First-principles data

Within PET-OMat-S (machine-learned potential), Ni<sub>6</sub>GeSi [P4/mmm] is found to have a volume of 11.0 Å³ per atom.